First-principles data

| Formula | Symmetry | System | Functional | Remark | Equilibrium Ea for Ti-vacancy-assisted diffusion from the ground-state site, Ti-rich [eV] | Activation energy for Ti-vacancy-mediated diffusion at equilibrium under C-rich conditions, referenced to the most stable site [eV] |
|---|---|---|---|---|---|---|
| titanium carbide | No. 225 | solute Bi atoms, chemical-potential range limited by precipitation of the pure elements or by vacancies forming spontaneously, without other compounds as competing phases | optB86b-vdW on r2SCAN geometries | the same calculation in r2SCAN missed its lab check; this route is in doubt | 8.88 | 6.64 |